Simulation summary

At the LDA level, w-BN (space group P63mc) shows a me* of 0.42 m_e.